Calculated properties

Compound & Symmetry & Method & Result \\
\hline
Mn3TeO8 & P2 & r2SCAN & electronic density of states near the Fermi level (within about 0.4 eV) 0.201 states/eV per atom; degree of spin polarisation around E$_{F}$ 99.59 %; highest spin magnetic moment among all atomic sites 3.652 μB \\
trigonal ZrTaNb & P3m1 & TM & reflectance at 589 nm 53.32 %; index of refraction at 589 nm 2.205; optical constant k at λ = 589 nm 2.937; index of refraction at 193 nm 0.879; optical constant k at λ = 193 nm 2.678 \\
rhombohedral Ti$_{3}$NbC$_{2}$N$_{2}$ & R$\bar{3}$m & WC & electronic density of states near the Fermi level (within about 0.2 eV) 0.376 states/eV per atom \\
monoclinic InAl$_{4}$BN$_{6}$ & Cm & PBEsol & V/N 10.5 Å³ per atom \\